{"compound": "a-Al2O3 slab with 7.2 surface OH per nm²", "system": "reaction [C6H5S]* + MoO2Cl2 → Cl* + [C6H5S]MoO2Cl at a full inhibitor layer of benzenethiol (bound by PhSH + OH* → C6H5S* + H2O; 2.7 per nm²), less one molecule per cell,, 1.11 nm² cell, gas at 10 Pa", "method": "transition-state theory on ωB97M-V//r²SCAN+rVV10", "remark": "not checked against measurements; from a constrained structure, not a true saddle; one patch of a glass that a learned potential made; the slab has a lower form; the true top may be higher; with estimated vibrations", "common logarithm of the net per-site reaction rate in s⁻¹ at 250 °C, competition from other reactions ignored": 3.4, "common logarithm of the net per-site reaction rate in s⁻¹ at 400 °C, competition from other reactions ignored": 2.7, "common logarithm of the net per-site reaction rate in s⁻¹ at 550 °C, competition from other reactions ignored": 2.2}
{"compound": "H-covered Si(110)", "system": "band of the bend of SiH bonded to Ge and two Si (2 modes per cell) at the reacting site after the step H* + H* → H2(g) (at two bonded surface atoms (Si-H and Ge-H)), 1.3 nm² cell", "method": "r²SCAN+rVV10", "remark": "the product may have lower forms", "intensity-weighted average harmonic wavenumber [1/cm]": 622, "vibrational wavenumber in the harmonic approximation with hydrogen exchanged for deuterium [1/cm]": 460}
{"compound": "Al4Ca", "space_group": "I4/mmm", "system": "averaged over orientations, single crystal with fully diffuse surfaces", "method": "PBEsol + a Boltzmann size-effect model", "remark": "not checked against measurements; its bulk resistivity comes from a calculation that missed its lab check", "electrical resistivity as a 5 nm thin film at 295 K [uOhm cm]": 44.8, "electrical resistivity as a 10 nm thin film at 295 K [uOhm cm]": 35.1, "electrical resistivity as a 20 nm thin film at 295 K [uOhm cm]": 30.0, "electrical resistivity as a 50 nm thin film at 295 K [uOhm cm]": 27.1}
{"compound": "Ir(CH2CHCH2)2(CH2CHCH)* fragmentation step giving Ir(CH2CHCH2)2* + CH2CHCH* on an Ir(111) slab", "method": "harmonic transition-state theory on optB88-vdW//rev-vdW-DF2", "remark": "the same calculation in rev-vdW-DF2 missed its lab check on barriers", "decadic logarithm of the forward rate coefficient in s⁻¹ at 200 °C": 10.6, "decadic logarithm of the forward rate coefficient in s⁻¹ at 300 °C": 11.2, "decadic logarithm of the forward rate coefficient in s⁻¹ at 400 °C": 11.7, "log10 of the reverse rate coefficient in s⁻¹ per surface site at 300 °C, for unit coverages of the reacting species": 5.9}
{"compound": "a Si dangling bond (backed by two Si and one O) near the interface of HfO2/SiO2 on Si(001)", "system": "0.5 Å into the Si from interface 4, the lower (001) face of Si against SiO2, total charge 0, reaction: Si• + H2 → Si-H + H", "method": "r²SCAN + transition-state theory with a kT/h prefactor", "remark": "one path at one site in one model; the released atom ends up bonded, not free; the same calculation in HSE06 missed its lab check", "log10 of the forward rate constant (s⁻¹) from the ZPE-corrected barrier at 125 °C": 2.0, "log10 of the forward rate constant (s⁻¹) from the ZPE-corrected barrier at 400 °C": 6.7}
{"compound": "a-InGaZnO4 (cooling rate 270 K/ps)", "system": "O atom (of a hydroxyl; neighbours In at 2.12 Å (which has 6 O), In at 2.30 Å (6 O), In at 2.41 Å (4 O); H at 1.022 Å; 1.02 Å from the defect) at interstitial H (charge -1; as a hydroxyl; nearest metals Zn at 2.6 Å, In at 2.7 Å, In at 2.7 Å, In at 2.7 Å and In at 2.9 Å)", "method": "LAK ΔSCF on r²SCAN geometries", "remark": "a learned potential made the glass; it may ionize in a larger cell; metals trap two of the electrons, and in HSE06 such forms are almost never as stable as charge +1; without the cell's charged background, about 0.2 eV higher per unit of positive charge", "O 1s chemical shift in binding energy, referenced to the average of all O sites in the defect-free film [eV]": 0.55}
{"compound": "hydroxylated m-ZrO2(-111) with 4.5 bridging OH/nm²", "system": "reaction C5H13O2Si* + H* → C3H8 + C2H6O2Si* at a full inhibitor layer of trimethoxy(propyl)silane (bound by Si(nPr)(OMe)3 + H* → SiC5H13O2* + CH4O; 2.3 per nm²), 1.33 nm² cell", "method": "rev-vdW-DF2//r²SCAN+rVV10", "remark": "r2SCAN+rVV10 missed its lab check on layers' densities and losses; other bonds change too", "reaction energy including product desorption [eV]": 0.64}
{"compound": "LiAu3Sn4", "space_group": "P63mc", "system": "r2SCAN structure", "method": "r²SCAN+SOC", "average carrier speed at the Fermi level [×10⁵ m/s]": 8.15}
{"compound": "the reaction SiF2I2* → SiF2I* + I* on Si-terminated NbSi2(10-12)", "method": "rev-vdW-DF2", "remark": "this method missed its lab check; the saddle is mainly another motion than the bond's breaking", "activation energy from the adsorbed reactant [eV]": 0.14, "transition-state energy relative to the gas-phase reactant [eV]": -0.41}
{"compound": "the reaction CH2NH* → CHNH* + H* on Si-terminated TiSi(210) (axes b < c < a)", "method": "harmonic transition-state theory on r²SCAN+rVV10//rev-vdW-DF2", "remark": "the same calculation in rev-vdW-DF2 missed its lab check on barriers", "decadic logarithm of the forward rate coefficient in s⁻¹ at 200 °C": 7.0, "decadic logarithm of the forward rate coefficient in s⁻¹ at 300 °C": 8.1, "decadic logarithm of the forward rate coefficient in s⁻¹ at 400 °C": 8.9, "log10 of the reverse rate coefficient in s⁻¹ per surface site at 300 °C, for unit coverages of the reacting species": 8.2, "log10 of the reaction probability per incident gas molecule at 300 °C": 0.0}
{"compound": "amorphous oxide with a metal composition of In:Ga:Zn = 2:1:2", "system": "O atom (bonded to 1 Ga and 3 Zn; 3.50 Å from the defect) at interstitial H (charge -1; as H on metal; nearest metals Zn at 1.6 Å, Zn at 1.7 Å, Ga at 2.8 Å, Zn at 3.3 Å and Ga at 3.3 Å)", "method": "DFT (r2SCAN)", "remark": "not checked against measurements; a learned potential made the glass; usually not the lowest form at this charge; without the cell's charged background, about 0.2 eV higher per unit of positive charge; with the core hole its sign may differ", "initial-state O 1s core-level binding energy shift relative to the O average in the defect-free film [eV]": 0.29, "initial-state chemical shift of the O 1s XPS binding energy from the same atom's defect-free value [eV]": -0.06}
{"compound": "Zr3Al", "space_group": "Pm-3m", "system": "0.2 at.% excess Zr", "method": "r²SCAN + dilute-defect thermodynamics", "remark": "this method missed its lab check on diffusion in compounds", "apparent activation energy for diffusion by the Al vacancy mechanism at 300 °C, including vacancy formation and migration [eV]": 4.00, "apparent activation energy for diffusion by the Zr vacancy mechanism at 300 °C, including vacancy formation and migration [eV]": 3.42, "effective activation energy for diffusion via the Al antisite-vacancy pair at 300 °C (formation + migration) [eV]": 5.00, "total effective activation energy Q for diffusion by Al_i at 300 °C, sum of interstitial formation and migration terms [eV]": 4.62, "total effective activation energy Q for diffusion by Zr_i at 300 °C, sum of interstitial formation and migration terms [eV]": 4.71}
{"compound": "a shorted capacitor of polar (Pca21) Hf0.5Zr0.5O2 (001) between W(110) electrodes", "system": "8 cation planes thick, ordered alloy, bcc W strained to fit the film, abrupt single-domain model, polarization counted from cubic fluorite, with Ti in place of all the outermost cations at its top interface, polarized away from the top interface, at the interface that the polarization points toward", "method": "r²SCAN+rVV10", "remark": "not checked against measurements", "interfacial Hf–W contact density (Hf in the film, W in the electrode) [per nm²]": 15.1, "smallest interatomic separation between film-side Hf and electrode-side W [Å]": 2.85, "average Hf(film)–W(electrode) bond length [Å]": 3.30}
{"compound": "gas-phase ion-pair formation e⁻ + Ir(hfac)(cod) → Ir(hfac)⁻ + cod⁺ + e⁻", "system": "cod: 1,5-cyclooctadiene, hfac: hexafluoroacetylacetonato", "method": "ωB97M-V//ωB97X-D3(BJ)", "remark": "not checked against measurements; the double hybrid and the other functionals disagree; spin-contaminated", "minimum energy thermochemically required for the reaction at 0 K [eV]": 11.88}
{"compound": "pseudomorphic Al on clean Ta-terminated θ-TaN(0001)", "system": "3 monolayers", "method": "r²SCAN+rVV10", "remark": "the slab's magnetism may be an artefact", "electronic work function (EWF) [eV]": 4.18, "d_min between first-ML atoms and substrate Ta [Å]": 2.82, "q_Bader per atom (first layer) [e]": 0.14, "abs(μ_spin) per atom (Hirshfeld, top layer) [μ_B]": 0.00}
{"compound": "single Ta atom on freestanding pristine monolayer TaS2 in the 1H phase", "system": "at the transition state for passing through", "method": "rev-vdW-DF2", "E_def of the sheet [eV]": 6.42}
{"compound": "SiH3OH adsorbed on Mo(111)", "method": "optB88-vdW//rev-vdW-DF2", "remark": "the same calculation in rev-vdW-DF2 missed its lab check", "adsorption energy E_ads (negative = bound) [eV]": -1.75, "formation energy relative to H2O(g), SiH4(g) and H2(g) [eV]": -2.43}
{"compound": "w-CoO(0001) with a bridging OH density of 5.7 × 10¹⁴ cm⁻² (Co native oxide model)", "system": "reaction [C2H3O2]* + Ru(EtCp)2 → EtCp* + [C2H3O2]Ru(EtCp)* (Ru(EtCp)2 = bis(ethylcyclopentadienyl)ruthenium) at a full inhibitor layer of acetic acid (bound by AcOH + OH* → C2H3O2* + H2O; 5.7 per nm²), less one molecule per cell,, 1.40 nm² cell, gas at 10 Pa", "method": "transition-state theory on r²SCAN+rVV10", "remark": "not checked against measurements; from a constrained structure, not a true saddle; the final products' energy is unknown; with estimated vibrations", "common logarithm of the net per-site reaction rate in s⁻¹ at 150 °C, competition from other reactions ignored": -45.6, "common logarithm of the net per-site reaction rate in s⁻¹ at 250 °C, competition from other reactions ignored": -37.2, "common logarithm of the net per-site reaction rate in s⁻¹ at 350 °C, competition from other reactions ignored": -31.5}
{"compound": "clean GaAs(001)(2×4)-β2", "system": "reaction GaCl3(g) → GaCl2* + Cl* (dissociative adsorption) at the two atoms of one dimer (bare As and bare As), the dimer is a top one, 2.55 nm² cell", "method": "transition-state theory on r²SCAN+rVV10", "remark": "this method missed its lab check on barriers", "base-10 logarithm of the per-site rate (s⁻¹, per free site) of barrier crossing from the gas at 1 Torr and 550 °C": -4.4, "base-10 logarithm of the per-site rate (s⁻¹, per free site) of barrier crossing from the gas at 1 Torr and 700 °C": -3.3, "log10 of the rate coefficient in s⁻¹ for crossing the barrier out of the adsorbed state at 400 °C": -6.2, "log10 of the rate coefficient in s⁻¹ for crossing the barrier out of the adsorbed state at 550 °C": -2.5, "log10 of the rate coefficient in s⁻¹ for crossing the barrier out of the adsorbed state at 700 °C": 0.0}
{"compound": "monoclinic HfO2(001) on amorphous SiO2", "system": "O atom (bonded to 2 Si at 1.69 to 1.70 Å and 1 Hf at 2.32 Å; 6.4 Å from the defect's centre; 0.6 Å into the amorphous SiO2 from the interface) at interstitial H (charge +1; 0.4 Å into the amorphous SiO2 from the interface) in a stack", "method": "HSE06 ΔSCF", "remark": "atoms' shifts narrowly missed their lab check; one small model of the interface; includes this model's interface dipole", "O 1s XPS peak shift on the binding-energy scale, measured from the mean position inside the defect-free monoclinic-phase HfO2 [eV]": 2.32}
{"compound": "amorphous oxide with a metal composition of In:Ga:Zn = 1:1:2", "system": "Ga atom (neighbours O at 1.79, 1.82 and 1.84 Å; nearest metal Ga at 2.90 Å; 2.04 Å from the defect) at an O vacancy (charge +1; the missing O was bonded to 2 Ga and 1 Zn; nearest metals Ga at 1.6 Å, Ga at 2.0 Å, Zn at 2.3 Å, Zn at 3.5 Å and Ga at 3.6 Å)", "method": "LAK on r²SCAN geometries", "remark": "not checked against measurements; a learned potential made the glass; the isotropic part lacks core polarization; this form is never the stable one in HSE06", "⁶⁹Ga isotropic hyperfine coupling constant [MHz]": 139, "gallium-69 principal hyperfine value of least magnitude [MHz]": 111, "principal value of A(⁶⁹Ga) with the second-largest magnitude [MHz]": 112, "principal ⁶⁹Ga HFCC (largest in magnitude) [MHz]": 195}
{"compound": "Ge-doped GaAs (F-43m, 6.25% of Ga sites substituted, 1.4×10²¹ cm⁻³)", "system": "periodic array of neutral dopants, at the undoped r2SCAN lattice, no spin-orbit coupling", "method": "DFT (r2SCAN)", "remark": "the same calculation in HSE06 missed its lab check", "calculated electron-induced band gap change in the pristine host (jellium model, equal carrier density) [eV]": -0.008}
{"compound": "formation of [Ga(C2H6O2)(H2O)4]³⁺ from [Ga(H2O)6]³⁺ and C2H6O2 in aqueous solution with release of 2 H2O", "system": "ligand, in any protonation state: ethylene glycol", "method": "ωB97M-V/SMD//B3LYP-D4 with 12 explicit outer waters plus a DLPNO-CCSD(T) correction found without them", "remark": "the same calculation in ωB97M-V/SMD missed its lab check; the method's mean absolute error on like measurements is 2.3 log units", "log10 of the stability constant at 25 °C": -0.2}
{"compound": "Lu-doped wurtzite GaN with Lu on 8.33% of cation sites", "system": "(0001) film at -3% biaxial strain, one quasi-random Ga44Lu4N48 cell", "method": "DFT (r2SCAN)", "remark": "not checked against measurements", "a lattice parameter [Å]": 3.131, "lattice constant c [Å]": 5.313}